Simulation summary

According to r2SCAN+rVV10, a free-standing (001) film of 6 cation layers cut from monoclinic (P21/c) ZrO2 (with 1 × (3 O replaced by 2 N) on each face per 27 Å² cell) (remark: not checked against measurements; rough) has a triplet–singlet energy difference (positive when the singlet is lower) of 3.7 eV.
According to r2SCAN+rVV10, a T-phase (P42/nmc) HfO2 (101) film with 5 layers of metal ions and vacuum on both sides (hkl in the 3.6 × 3.6 × 5.2 Å cell setting, 2 H2O/45 Å² adsorbed on each face) (remark: not checked against measurements; only metastable; rough) has a triplet–singlet energy difference (positive when the singlet is lower) of 5.4 eV.